Calculated properties

| Compound | Symmetry | Theory | Result |
|---|---|---|---|
| Ba3HfS5 | I4/mcm, No. 140 | r2SCAN+rVV10 | n(Ba 5p) per atom summed over filled states 6.0; Ba 5p-band center vs. VBM (occupied states) -12.53 eV; n(Hf 5d) per atom summed over filled states 2.8; n(S 3p) per atom summed over filled states 5.1; S 3p-band center vs. VBM (occupied states) -2.15 eV |
| BrDyMoO4 | P-1, No. 2 | DFT-r2SCAN | n(Dy 5d) per atom summed over filled states 1.2; Dy 5d-band center vs. VBM (occupied states) -3.89 eV; n(Mo 4d) per atom summed over filled states 3.4; Mo 4d-band center vs. VBM (occupied states) -5.42 eV; n(O 2p) per atom summed over filled states 4.7; O 2p-band center vs. VBM (occupied states) -3.75 eV |
| BaCuP2 | P2/m, No. 10 | DFT-r2SCAN | n(Ba 5p) per atom summed over filled states 6.0; occupied Ba 5p band centre relative to EF -13.65 eV; n(Cu 3d) per atom summed over filled states 9.7; occupied Cu 3d band centre relative to EF -3.41 eV; n(P 3p) per atom summed over filled states 4.1; occupied P 3p band centre relative to EF -3.28 eV |
| Rh2Sr3Zn3 | Pnma, No. 62 | DFT-r2SCAN | n(Rh 4d) per atom summed over filled states 9.0; occupied Rh 4d band centre relative to EF -1.82 eV; n(Zn 3d) per atom summed over filled states 10; occupied Zn 3d band centre relative to EF -7.15 eV |
| Eu2O7V2 | C2/m, No. 12 | DFT-r2SCAN | n(O 2p) per atom summed over filled states 4.8; occupied O 2p band centre relative to EF -5.17 eV |
| AuPt5Si | P4/mmm, No. 123 | DFT-r2SCAN | n(Pt 5d) per atom summed over filled states 9.0; occupied Pt 5d band centre relative to EF -3.19 eV; n(Au 5d) per atom summed over filled states 9.6; occupied Au 5d band centre relative to EF -4.40 eV; n(Si 3p) per atom summed over filled states 2.7; occupied Si 3p band centre relative to EF -5.44 eV |
| GaLa12Ni5 | Immm, No. 71 | DFT-r2SCAN | n(Ga 4s) per atom summed over filled states 1.3; occupied Ga 4s band centre relative to EF -5.78 eV; n(Ga 4p) per atom summed over filled states 2.3; occupied Ga 4p band centre relative to EF -1.18 eV |
| C2H2F5N3S | P21/c, No. 14 | r2SCAN+rVV10 | n(C 2p) per atom summed over filled states 2.8; C 2p-band center vs. VBM (occupied states) -4.45 eV; n(H 1s) per atom summed over filled states 0.6; H 1s-band center vs. VBM (occupied states) -6.93 eV; n(N 2p) per atom summed over filled states 3.3; N 2p-band center vs. VBM (occupied states) -3.88 eV |
| CaCoTeO5 | C2/c | r2SCAN+U | n(O 2p) per atom summed over filled states 5.2; O 2p-band center vs. VBM (occupied states) -3.36 eV |
| Li4MgO8Rh3 | R-3m, No. 166 | DFT-r2SCAN | n(Rh 4d) per atom summed over filled states 7.2; occupied Rh 4d band centre relative to EF -2.85 eV; n(O 2p) per atom summed over filled states 5.1; occupied O 2p band centre relative to EF -4.21 eV |
| Br6HOsRb | P1, No. 1 | r2SCAN+rVV10 | n(Br 4p) per atom summed over filled states 5.3; Br 4p-band center vs. VBM (occupied states) -2.75 eV |
| La5YIn6 | Immm | DFT-r2SCAN | n(La 5d) per atom summed over filled states 2.2; occupied La 5d band centre relative to EF -1.77 eV; n(La 4f) per atom summed over filled states 0.1; occupied La 4f band centre relative to EF -1.02 eV; n(Y 4d) per atom summed over filled states 2.0; occupied Y 4d band centre relative to EF -1.85 eV |
| GaNi5Sb | P4/mmm, No. 123 | DFT-r2SCAN | n(Sb 5s) per atom summed over filled states 1.6; occupied Sb 5s band centre relative to EF -10.42 eV; n(Sb 5p) per atom summed over filled states 3.6; occupied Sb 5p band centre relative to EF -4.25 eV |
| Y3RhIn3Ge2 | P-62m | DFT-r2SCAN | n(Y 4d) per atom summed over filled states 2.1; occupied Y 4d band centre relative to EF -2.65 eV; n(Rh 4d) per atom summed over filled states 8.4; occupied Rh 4d band centre relative to EF -2.75 eV; n(In 5s) per atom summed over filled states 1.0; occupied In 5s band centre relative to EF -6.61 eV |
| Co2GaGe2 | P-3m1, No. 164 | DFT-r2SCAN | n(Ge 4s) per atom summed over filled states 1.3; occupied Ge 4s band centre relative to EF -9.35 eV; n(Ge 4p) per atom summed over filled states 2.7; occupied Ge 4p band centre relative to EF -4.58 eV |
| Ca2MgPt3Zn4 | P-4m2, No. 115 | DFT-r2SCAN | n(Pt 5d) per atom summed over filled states 9.5; occupied Pt 5d band centre relative to EF -3.19 eV; n(Zn 3d) per atom summed over filled states 10; occupied Zn 3d band centre relative to EF -7.38 eV |
| Au6CaZn6 | P6/mmm, No. 191 | DFT-r2SCAN | n(Au 5d) per atom summed over filled states 9.8; occupied Au 5d band centre relative to EF -4.72 eV; n(Zn 3d) per atom summed over filled states 10; occupied Zn 3d band centre relative to EF -7.73 eV |
| LaMg9Pt2 | I41/amd, No. 141 | DFT-r2SCAN | n(La 5d) per atom summed over filled states 2.9; occupied La 5d band centre relative to EF -1.31 eV; n(La 4f) per atom summed over filled states 0.1; occupied La 4f band centre relative to EF -0.91 eV; n(Pt 5d) per atom summed over filled states 9.5; occupied Pt 5d band centre relative to EF -3.28 eV |
| C13H15Cl4NO4 | P21, No. 4 | r2SCAN+rVV10 | n(C 2p) per atom summed over filled states 2.6; C 2p-band center vs. VBM (occupied states) -4.80 eV; n(H 1s) per atom summed over filled states 0.7; H 1s-band center vs. VBM (occupied states) -5.23 eV; n(O 2p) per atom summed over filled states 4.5; O 2p-band center vs. VBM (occupied states) -3.14 eV |
| CoTe2Ti | Cmce, No. 64 | r2SCAN+rVV10 | n(Te 5p) per atom summed over filled states 4.3; occupied Te 5p band centre relative to EF -3.52 eV |
| Ir3NiRu | P21/m, No. 11 | DFT-r2SCAN | n(Ni 3d) per atom summed over filled states 8.8; occupied Ni 3d band centre relative to EF -2.25 eV; n(Ru 4d) per atom summed over filled states 7.2; occupied Ru 4d band centre relative to EF -3.48 eV; n(Ir 5d) per atom summed over filled states 7.8; occupied Ir 5d band centre relative to EF -3.98 eV |
| CsCu3F12Na4 | Im-3, No. 204 | DFT-r2SCAN | n(Cs 5p) per atom summed over filled states 5.9; occupied Cs 5p band centre relative to EF -5.98 eV; n(Cu 3d) per atom summed over filled states 8.9; occupied Cu 3d band centre relative to EF -2.16 eV; n(F 2p) per atom summed over filled states 5.7; occupied F 2p band centre relative to EF -3.24 eV |
| copper(II) selenate | C2/c, No. 15 | r2SCAN+U | n(Cu 3d) per atom summed over filled states 9.2; Cu 3d-band center vs. VBM (occupied states) -3.32 eV; n(Se 4p) per atom summed over filled states 1.4; Se 4p-band center vs. VBM (occupied states) -5.98 eV; n(O 2p) per atom summed over filled states 4.9; O 2p-band center vs. VBM (occupied states) -2.94 eV |
| Y2Pd9Zn | P4/mmm | DFT-r2SCAN | n(Y 4d) per atom summed over filled states 2.0; occupied Y 4d band centre relative to EF -2.73 eV; n(Pd 4d) per atom summed over filled states 9.4; occupied Pd 4d band centre relative to EF -2.53 eV; n(Zn 3d) per atom summed over filled states 10; occupied Zn 3d band centre relative to EF -6.80 eV |